Simulation summary

According to r²SCAN, one H substituting for O in amorphous In-Ga-Zn oxide (In:Ga:Zn = 1:1:2) (defect charge +1, H bridging Ga and Zn at 1.65 and 1.87 Å respectively, H to nearest O 2.81 Å) (remark: a learned potential made the glass; this method's wavenumbers just missed their lab check) has a highest H vibrational frequency in the harmonic approximation of 1524 1/cm and a q_Bader(H) of -0.45 e.

At the HSE06 on r2SCAN geometries level, an H atom (neighbours Zn at 1.78 Å (which has 4 O); nearest O at 2.42 and 2.43 Å) with the most spin in its sphere at interstitial H (charge 0; as H on metal; nearest metals Zn at 1.8 Å, Ga at 2.5 Å, Ga at 2.9 Å, Ga at 3.0 Å and Ga at 3.1 Å) in amorphous In-Ga-Zn-O (In:Ga:Zn = 1:2:1) (remark: a learned potential made the glass; this form is never the stable one in HSE06) shows a ¹H isotropic hyperfine coupling constant of 1173 MHz, a ¹H hyperfine coupling tensor principal component (smallest in magnitude) of 1170 MHz, an intermediate-magnitude principal value of the ¹H hyperfine tensor of 1171 MHz and a principal value of A(¹H) with the largest magnitude of 1178 MHz.

At the r²SCAN level, substitutional Cl on the O site in amorphous Ga-Zn-O (Ga:Zn = 2:1) (for EF at the conduction band minimum and ½Cl2 and ½O2 reservoirs, at the oxygen site formerly bound to gallium at 1.85 and 2.03 Å and zinc at 2.12 and 2.15 Å) (remark: a learned potential made the glass; not checked against measurements; one site in one model; in a larger cell the conduction band may take its electrons) shows an E^f (q = -1) of 2.89 eV.

According to r²SCAN, a Ga atom (bonded to 4 O; 3.06 Å from the defect) at interstitial H (charge -1; as H on metal; nearest metals In at 1.9 Å, In at 2.1 Å, Ga at 3.1 Å, Zn at 3.3 Å and Zn at 3.5 Å) in underdense amorphous InGaZnO4 of density 5.24 g/cm³ (remark: not checked against measurements; a learned potential made the glass; usually not the lowest form at this charge; without the cell's charged background, about 0.2 eV higher per unit of positive charge; with the core hole its sign may differ) has an initial-state contribution to the Ga 1s binding energy shift from the average over Ga atoms in the defect-free film of 0.25 eV and an initial-state Ga 1s core-level binding energy shift relative to the same atom in the defect-free structure of 0.02 eV.